When the reaction CH3* → CH2* + H* (decomposition of an adsorbed fragment; the group's H moves to a surface P atom that is three or more bonds from its site, and its C atom bonds to a surface In atom that is two bonds from its site) at two bonded surface atoms (In-CH3 and P-H) on otherwise adsorbate-free InP(110) surface (1.47 nm² surface cell) is calculated with r²SCAN+rVV10, the transition-state Bader charge of the reacting In atom is 0.98 e, the transition-state Bader charge of the reacting P atom is -0.73 e, the transition-state Bader charge of the reacting C atom is -0.69 e and the transition-state Bader charge of the reacting H atom is 0.11 e.
We ran r²SCAN+rVV10 on the ligand transfer O* + PCl3 → O-PCl2* + Cl*, which hands Cl to a top In atom (originally bonded to 5 O) on bare bixbyite-type In2O3(111) (1.78 nm² surface cell) and found that its transition-state Bader charge of the reacting In atom is 1.93 e, its transition-state Bader charge of the reacting O atom is -1.21 e, its transition-state Bader charge of the reacting P atom is 1.48 e and its transition-state Bader charge of the reacting Cl atom is -0.54 e.
We ran r²SCAN+rVV10 on the reaction In(CH3)2* → InCH3* + CH3* (decomposition of an adsorbed fragment; the group's CH3 moves to a surface Ga atom that is three or more bonds from its site, and its In atom bonds to a surface Ga atom that is three or more bonds from its site) at two bonded surface atoms (Ga-CH3 and P-In(CH3)2) on otherwise adsorbate-free GaP(110) surface (1.25 nm² surface cell) and found that its transition-state Bader charge of the reacting In atom is 1.10 e and its transition-state Bader charge of the reacting C atom is -0.44 e.
We ran r²SCAN+rVV10 on the reaction O-In(NMe2)2* + H2O → O-In(NMe2)(OH)* + HNMe2 (co-reactant's ligand exchange; following O-H* + In(NMe2)3 → O-In(NMe2)2* + HNMe2; the grafted In is bonded to one O and one OH of the surface) on α-cristobalite SiO2(101) with 4.9 single silanols per nm² (1.63 nm² cell) (remark: the starting surface has a lower form; charges from the smooth valence density) and found that its transition-state Bader charge of the reacting indium atom is 1.76 e and its transition-state Bader charge of the reacting nitrogen atom is -1.19 e.